Simulation summary

We ran GGA-PBEsol on ordered InI$_{0.5}$Br$_{0.5}$ [C2/m, monoclinic] (2 + 2 superlattice) and found that its bulk modulus is 21 GPa.

When HfZrSnSiO8 [I-4m2] (1 + 1 superlattice) is calculated with MACE-MPA-0 (machine-learned potential), the bulk modulus is 195 GPa.

When WSeS [P-6m2, hexagonal] (2 + 2 superlattice) is calculated with optB88-vdW, the bulk modulus is 53 GPa.

When ordered Ba$_{1.5}$Sr$_{0.5}$Sb [Immm, orthorhombic] is calculated with MACE-MPA-0 (machine-learned potential), the bulk modulus is 23 GPa.

When ordered Cd$_{0.25}$Hg$_{0.25}$Zn$_{0.5}$Se$_{0.5}$Te$_{0.5}$ [Pmm2, orthorhombic] (1 + 1 superlattice) is calculated with PET-OMat-S+D3(BJ) (machine-learned potential), the bulk modulus is 48 GPa.

We ran Stillinger-Weber (force field) on Hg4Se2TeS [P3m1] (1 + 1 superlattice) and found that its bulk modulus is 51 GPa.

We ran MACE-MPA-0 (machine-learned potential) on La$_4$BiSbO$_4$ [P4/mmm, tetragonal] (1 + 1 superlattice) and found that its bulk modulus is 70 GPa.

When AlAs (zincblende, F-43m) is measured, the bulk modulus is 77 GPa. When wurtzite AlAs is calculated with GGA-PBE, the bulk modulus is 67 GPa.

When ordered Zr$_{0.5}$Ti$_{0.5}$SiN$_2$O [P1, triclinic] (1 + 1 superlattice) is calculated with SevenNet-l3i5 (machine-learned potential), the bulk modulus is 102 GPa.

When TaAsP [P2/c, monoclinic] (2 + 2 superlattice) is calculated with PET-OMAD-S (machine-learned potential), the bulk modulus is 148 GPa.

When HgZnS2 [P63mc] is calculated with PET-OMat-S (machine-learned potential), the bulk modulus is 58 GPa.

When Ag$_2$Li$_4$BiSb [P4/nmm, tetragonal] (2 + 2 superlattice) is calculated with PET-MAD-S 1.6 (machine-learned potential), the bulk modulus is 37 GPa.

When CdZn3SeSTe2 [P3m1] (1 + 1 superlattice) is calculated with LDA, the bulk modulus is 58 GPa.

When Ca4AsPO [P4/mmm] (2 + 2 superlattice) is calculated with MACE-MPA-0 (machine-learned potential), the bulk modulus is 58 GPa.